[r2SCAN] RuO2 [P42/mnm]: phonon-limited resistivity at 300 K = 32.0 μΩ cm; vs experiment: resistivity 35 μΩ cm (rutile, 300 K)
[AK13] K₂TlAsCl₆ [R3]: mean electronic relative permittivity = 2.975, long-wavelength refractive index (mean over directions) = 1.725
[PBEsol] RbVSe₂ [I4̄m2]: density = 4.462 g/cm³, mean distance to the nearest neighbour = 2.676 Å, lattice constant a = 4.000 Å, lattice constant c = 13.69 Å, mean distance from the V site to its 4 nearest neighbours = 2.392 Å
[LDA] TlHCl₂ [R3̄m]: lowest optical phonon at the zone centre (negative if imaginary) = 60.15 cm⁻¹, mean electronic relative permittivity = 3.080, long-wavelength refractive index (mean over directions) = 1.755, birefringence (extraordinary less ordinary index) = 0.090